Calculated properties

Task: estimate the ωB97M-V//r²SCAN+rVV10 result for butanethiol adsorbed on amorphous SiO2 after drying, with exposed, strained Si and a free OH coverage of 1.4 per nm² (1.45 nm² periodic slab model) (remark: not checked against measurements; one patch of a glass that a learned potential made; the slab has a lower form).
Answer: adsorption energy for molecular (undissociated) adsorption, negative if favourable -1.17 eV

Q: What does RPBE//r²SCAN+rVV10 give for tetrakis(dimethylamido)titanium adsorbed on pristine Cu(111) (0.88 nm² periodic slab model) (remark: not checked against measurements; crowded by its periodic images)?
A: The adsorption energy for molecular (undissociated) adsorption, negative if favourable is 1.78 eV.

Task: estimate the optB88-vdW//r²SCAN+rVV10 result for WF6 adsorbed on a full inhibitor layer of aniline (bound by aniline + OH* → C6H6N* + H2O; 4.5 per nm²), less one molecule per cell, on amorphous Al2O3 surface with an OH density of 7.2 nm⁻² (1.11 nm² periodic slab model) (remark: not checked against measurements; one patch of a glass that a learned potential made; the slab has a lower form).
Answer: adsorption energy for molecular (undissociated) adsorption, negative if favourable -0.82 eV

Task: estimate the ωB97M-V//r²SCAN+rVV10 result for (cyclopentadienyl)tris(dimethylamido)hafnium adsorbed on a full inhibitor layer of aniline (bound by aniline + OH* → C6H6N* + H2O; 4.2 per nm²), less one molecule per cell, on amorphous HfO2 surface with an OH density of 6.7 nm⁻² (1.19 nm² periodic slab model) (remark: not checked against measurements; one patch of a glass that a learned potential made).
Answer: adsorption energy for molecular (undissociated) adsorption, negative if favourable -0.94 eV

Q: What does r²SCAN+rVV10 give for (dimethylamino)trimethylsilane adsorbed on clean TiN(100) (1.16 nm² periodic slab model) (remark: not checked against measurements)?
A: The adsorption energy for molecular (undissociated) adsorption, negative if favourable is -1.21 eV.

Task: estimate the optB88-vdW//r²SCAN+rVV10 result for tetrakis(tert-butoxo)hafnium adsorbed on a full inhibitor layer of pyridine (bound by pyridine → pyridine*; 2.5 per nm²) on pristine Ru(0001) (1.57 nm² periodic slab model) (remark: not checked against measurements).
Answer: adsorption energy for molecular (undissociated) adsorption, negative if favourable -1.40 eV

Q: What does rev-vdW-DF2//r²SCAN+rVV10 give for ethanethiol adsorbed on amorphous Si3N4 with 4.3 NH2 and 4.3 NH per nm² (1.16 nm² cell) (remark: not checked against measurements; one patch of a glass that a learned potential made; the slab has a lower form)?
A: The adsorption energy for molecular (undissociated) adsorption, negative if favourable is -0.62 eV.

Task: estimate the ωB97M-V//r²SCAN+rVV10 result for MoF6 adsorbed on amorphous WO3 with an OH density of 4.1 nm⁻², as a model of native W oxide (1.46 nm² periodic slab model) (remark: not checked against measurements; one patch of a glass that a learned potential made).
Answer: adsorption energy for molecular (undissociated) adsorption, negative if favourable -0.51 eV

Task: estimate the optB88-vdW//r²SCAN+rVV10 result for tricarbonyl(trimethylenemethane)ruthenium adsorbed on a full inhibitor layer of acetic acid (bound by AcOH + OH* → C2H3O2* + H2O; 5.7 per nm²) on native cobalt oxide, modelled as wurtzite CoO(0001) with 5.7 bridging OH/nm² (1.40 nm² periodic slab model) (remark: not checked against measurements; this method nearly closes the oxide's gap).
Answer: adsorption energy for molecular (undissociated) adsorption, negative if favourable -0.56 eV

Q: What does rev-vdW-DF2//r²SCAN+rVV10 give for tetrakis(dimethylamido)molybdenum adsorbed on a full inhibitor layer of acetylacetone (enol) (bound by Hacac → C5H7O2* + ½ H2; 2.7 per nm²) on pristine W(110) (1.48 nm² periodic slab model) (remark: not checked against measurements)?
A: The adsorption energy for molecular (undissociated) adsorption, negative if favourable is -0.65 eV.

Q: What does optB88-vdW//r²SCAN+rVV10 give for MoCl5 adsorbed on a full inhibitor layer of butyl(dimethylamino)dimethylsilane (bound by SiMe2(nBu)(NMe2) → SiC8H20N* + ½ H2; 2.0 per nm²) on pristine Mo(110) (1.54 nm² periodic slab model) (remark: not checked against measurements; the adsorbed precursor is ionized, so this holds only at about one per cell)?
A: The adsorption energy for molecular (undissociated) adsorption, negative if favourable is -2.30 eV.

Task: estimate the r²SCAN+rVV10 result for ethanol adsorbed on bare Pt(111) (1.07 nm² cell) (remark: its electronic state is in doubt).
Answer: adsorption energy for molecular (undissociated) adsorption, negative if favourable -0.83 eV

Task: estimate the r²SCAN+rVV10 result for tetrakis(dimethylamido)hafnium adsorbed on a full inhibitor layer of acetylacetone (enol) (bound by Hacac + OH* → C5H7O2* + H2O; 3.1 per nm²), less one molecule per cell, on amorphous Ta2O5 surface with an OH density of 4.7 nm⁻² (1.27 nm² periodic slab model) (remark: not checked against measurements; one patch of a glass that a learned potential made; the slab has a lower form).
Answer: adsorption energy for molecular (undissociated) adsorption, negative if favourable -0.81 eV

Task: estimate the optB88-vdW//r²SCAN+rVV10 result for Mo(C6H6)2 adsorbed on pristine Co(0001) (0.84 nm² periodic slab model) (remark: not checked against measurements; a structure isn't fully relaxed; crowded by its periodic images; the adsorbed molecule has a nearly broken bond).
Answer: adsorption energy for molecular (undissociated) adsorption, negative if favourable -2.08 eV

Q: What does ωB97M-V//r²SCAN+rVV10 give for butanethiol adsorbed on Si0.5Ge0.5(100), with OH on each dimer's Si and H on its Ge, on alternate sides of the row (1.22 nm² periodic slab model) (remark: not checked against measurements; one random arrangement of the alloy)?
A: The adsorption energy for molecular (undissociated) adsorption, negative if favourable is -0.66 eV.

Task: estimate the r²SCAN+rVV10 result for MoCl5 adsorbed on a full inhibitor layer of ethanol (bound by EtOH + OH* → C2H5O* + H2O; 4.1 per nm²), less one molecule per cell, on amorphous TiO2 surface with an OH density of 4.1 nm⁻² (1.46 nm² periodic slab model) (remark: not checked against measurements; one patch of a glass that a learned potential made).
Answer: adsorption energy for molecular (undissociated) adsorption, negative if favourable -1.53 eV